Computed values

compound & symmetry & method & energy of mixing from Cd4Se3Te and Cd4S3Te in the Cm structure [meV/atom] \\
\hline
Cd4Se2STe & No. 8 & DFT (LDA) & 3.430 \\